According to r²SCAN ΔSCF on r²SCAN+rVV10 geometries, a C atom (bonded to 2 H, C and I) of intact adsorbed EtI on bare W(110) (coverage 0.88 per nm²) (remark: its lab check passed, but had no case like this; at best metastable, as a reacted form is lower) has a core-level C 1s binding energy (from the Fermi level, calibrated to one measured line) of 283.96 eV.
According to HSE06 ΔSCF on r²SCAN+rVV10 geometries, a C atom (in C4H11N; bonded to 3 H and C; one of 3 alike) of reacted tBuNH2 (bonded to the surface, from which Cl came loose) on Cl/Si(100)-(2×1) (1 ML, one Cl per dimer atom) (coverage 0.85 per nm²) (remark: other products may be lower) has a core-level C 1s binding energy (from the vacuum level of the adsorbate-free surface, calibrated to one measured line) of 290.37 eV.